Simulation summary

Hf3Pt2Ge3 (No. 63) by r²SCAN → formation energy -0.84 eV per atom
Cs2Au3S2Cl (No. 166) by PBE → formation energy -0.85 eV per atom
SrMoSiO5 (No. 15) by r2SCAN+U → formation energy -2.87 eV per atom
LiGd2MoO6 (P-1) by r²SCAN → formation energy -3.00 eV per atom